[DFT-LDA] NbVNi2 in #74 (remark: doubtful: it includes the strain energy of another functional's geometry): E_form = -0.12 eV/atom
[rVV10] Ge4As3PSe4 in P1: frequency of the highest optical mode at Γ in the computed cell = 310.2 cm-1, formation energy referenced to the C2/m phases of GeAsSe and GePSe = 3.167 meV/atom
[MACE-MPA-0 (machine-learned potential)] Sc3CoIn2 in #123 (remark: without LO-TO splitting): maximum zone-center phonon frequency (no LO-TO splitting) = 232 cm-1
[DFT (r2SCAN)] ordered TaMo0.5W1.5 in #65: room-temperature resistivity = 5.9 μΩ cm
[hybrid DFT (HSE06)] BaNiF6 (barium hexafluoronickelate(IV)) in #166, +2% strain applied along the [1-100] axis: calculated bandgap = 3.88 eV
[hybrid DFT (HSE06)] ZrNiCuSi2 in I-4m2: second-order elastic constant C33 = 285.3 GPa, second-order elastic constant C44 = 112.0 GPa, VRH Poisson's ratio = 0.264, longitudinal wave speed cL in a polycrystal = 6.771 km/s, aggregate shear-wave velocity VS = 3.836 km/s, Debye temperature (elastic) = 528.7 K
[hybrid DFT (HSE06)] Cd3Hg2S4Te in Imm2, -3% biaxial strain in the (100) plane: calculated bandgap = 0.73 eV
[HISS] φ-AgIn2 in I4/mcm, -3% biaxial strain in the (110) plane (remark: without LO-TO splitting): maximum zone-center phonon frequency (no LO-TO splitting) = 210 cm-1
[DFT (r2SCAN)] TiVGe in #139: cell parameter a = 3.594 Å, lattice parameter c = 13.91 Å, crystal density = 6.338 g/cm3, average distance from each atom to its closest neighbor = 2.581 Å, shortest bond length from Ge to its first coordination sphere = 2.602 Å, longest Ge–neighbour distance in the first coordination sphere = 2.633 Å
[DFT (r2SCAN)] CoCu2In2 in #156, under 4 GPa (remark: doubtful): spin polarization ratio near the Fermi energy = -32.70 %, largest atomic spin magnetic moment = 1.482 μB
[PET-MAD-S 1.6 (machine-learned potential)] KCaBN2 in #119 (remark: without LO-TO splitting): maximum zone-center phonon frequency (no LO-TO splitting) = 1626 cm-1
[hybrid DFT (HSE06)] TaTi3C2Si2 in #25: calculated bandgap = 0.00 eV